Formula; Space group; Case; Functional; Remark; Result
Ca2Ni3CuGa4; P-4m2, no. 115; neutral nickel monovacancy (5-fold site), calculated in a cell of 30 atoms; DFT-HSE06; -; average DOS within approximately ±0.4 eV of the Fermi level 0.418 states/eV per atom
Hf2PdAg3; P4mm, no. 99; -; optPBE-vdW; -; average DOS within approximately ±0.4 eV of the Fermi level 0.444 states/eV per atom
Fe2Pt2Ni3; I4/mmm, no. 139; -; r2SCAN-L; -; "average DOS within approximately ±0.4 eV of the Fermi level 1.103 states/eV per atom; spin polarization near the Fermi level -57.87 %; maximum site-projected spin moment 2.874 Bohr magnetons"
CaAu6Zn6; C2/m, no. 12; silver atom occupying a zinc lattice site (site 2 of 2), 1/12 substitution; DFT-PBEsol; -; average DOS within approximately ±0.4 eV of the Fermi level 0.293 states/eV per atom
Ga5N4As; R3m, no. 160; -; DFT-PBEsol; -; average DOS within approximately ±0.4 eV of the Fermi level 0.140 states/eV per atom
LaPtAs; P63/mmc, no. 194; aluminum atom occupying an arsenic lattice site, 1/12 substitution; SOGGA; -; average DOS within approximately ±0.4 eV of the Fermi level 0.382 states/eV per atom
Pt2Cu3; C2/m, no. 12; neutral copper monovacancy (site 2 of 2), calculated in a cell of 30 atoms; DFT-HSE06; -; average DOS within approximately ±0.4 eV of the Fermi level 0.351 states/eV per atom
TaNbNi; Fmmm, no. 69; -; HISS; -; average DOS within approximately ±0.4 eV of the Fermi level 0.689 states/eV per atom
Nb3Ti5C8; R3m, no. 160; -; MVS; -; average DOS within approximately ±0.4 eV of the Fermi level 0.245 states/eV per atom
Fe11Si5; Pm-3m; Ge substituting for Fe (next to 8 Fe), 1 in 22; DFT-r2SCAN; -; "average DOS within approximately ±0.4 eV of the Fermi level 0.569 states/eV per atom; spin polarization near the Fermi level 27.39 %; net spin magnetization integrated over the cell 20.88 Bohr magnetons; maximum site-projected spin moment 2.868 Bohr magnetons"
BaAu2GaSi; P4/nmm, no. 129; neutral gallium monovacancy, calculated in a cell of 30 atoms; vdW-DF-cx; -; average DOS within approximately ±0.4 eV of the Fermi level 0.529 states/eV per atom
Ta5AlSi2; I4/mcm, no. 140; neutral tantalum monovacancy (11-fold site), calculated in a cell of 32 atoms; DFT-r2SCAN; -; average DOS within approximately ±0.4 eV of the Fermi level 0.372 states/eV per atom
V4AgGaC2; P-6m2, no. 187; nitrogen atom occupying a carbon lattice site, 1/8 substitution; DFT-HSE06; -; average DOS within approximately ±0.4 eV of the Fermi level 0.406 states/eV per atom
Sc4P3Te; P63/mmc; -; optB86b-vdW; -; average DOS within approximately ±0.4 eV of the Fermi level 0.277 states/eV per atom
YScCu; P31m, no. 157; neutral yttrium monovacancy, calculated in a cell of 27 atoms; DFT (LDA); -; average DOS within approximately ±0.4 eV of the Fermi level 1.025 states/eV per atom
PtCo5Al6; Cmmm, no. 65; -; DFT (LDA); -; "average DOS within approximately ±0.4 eV of the Fermi level 0.568 states/eV per atom; spin polarization near the Fermi level 7.27 %; maximum site-projected spin moment 0.174 Bohr magnetons"
Ga4PSb3; R3m; -; DFT (LDA); -; average DOS within approximately ±0.4 eV of the Fermi level 0.063 states/eV per atom
FeNi6Ge; P4/mmm, no. 123; -; DFT-PBEsol; -; "average DOS within approximately ±0.4 eV of the Fermi level 0.808 states/eV per atom; spin polarization near the Fermi level -32.17 %; maximum site-projected spin moment 2.908 Bohr magnetons"
Pd5AuIn3; P63/mcm, no. 193; neutral palladium monovacancy (11-fold site), calculated in a cell of 36 atoms; DFT-r2SCAN; -; average DOS within approximately ±0.4 eV of the Fermi level 0.340 states/eV per atom
ε-TiO; -; -; N12; doubtful: the average over energy may be far from the value at the Fermi level itself, and can even change the other way; average DOS within approximately ±0.4 eV of the Fermi level 0.274 states/eV per atom
HgBa2CuO4; P4/mmm, no. 123; neutral lithium at an interstitial site, calculated in a cell of 32 atoms; vdW-DF-cx; -; average DOS within approximately ±0.4 eV of the Fermi level 0.266 states/eV per atom
Y2Co2Ga; C2/c, no. 15; -; vdW-DF-cx; -; "average DOS within approximately ±0.4 eV of the Fermi level 0.869 states/eV per atom; spin polarization near the Fermi level -7.18 %; maximum site-projected spin moment 0.305 Bohr magnetons"
Ge10Si5C; Pm, no. 6; neutral antisite silicon on the carbon sublattice, calculated in a cell of 64 atoms; DFT (LDA); -; average DOS within approximately ±0.4 eV of the Fermi level 0.079 states/eV per atom
MgHfPtZn; F-43m; -; DFT-HSE06; -; average DOS within approximately ±0.4 eV of the Fermi level 0.330 states/eV per atom
AuSnAs; P3m1; -; DFT-HSE06; -; average DOS within approximately ±0.4 eV of the Fermi level 0.405 states/eV per atom
CrFe4Rh; F-43m, no. 216; -; DFT-PBEsol; doubtful; "average DOS within approximately ±0.4 eV of the Fermi level 0.968 states/eV per atom; spin polarization near the Fermi level 10.68 %; maximum site-projected spin moment 2.178 Bohr magnetons"
ScTe; P63/mmc, no. 194; tantalum atom occupying a scandium lattice site, 1/16 substitution; DFT-PBEsol; -; average DOS within approximately ±0.4 eV of the Fermi level 0.682 states/eV per atom
Ti5Mo3N4; Pmm2, no. 25; -; r2SCAN+SOC; -; average DOS within approximately ±0.4 eV of the Fermi level 0.609 states/eV per atom
Ta3W2Ru; P4/mmm, no. 123; manganese atom occupying a tungsten lattice site, 1/8 substitution; optB88-vdW; -; average DOS within approximately ±0.4 eV of the Fermi level 0.553 states/eV per atom
Mn5B2Ge; Fmmm, no. 69; -; DFT-r2SCAN; -; "average DOS within approximately ±0.4 eV of the Fermi level 0.514 states/eV per atom; spin polarization near the Fermi level 24.24 %; maximum site-projected spin moment 2.751 Bohr magnetons"
Ru4Rh5; I4/mmm; -; r2SCAN+rVV10; -; average DOS within approximately ±0.4 eV of the Fermi level 0.953 states/eV per atom
Ti2W4CN5; P3m1, no. 156; -; r2SCAN+SOC; -; average DOS within approximately ±0.4 eV of the Fermi level 0.406 states/eV per atom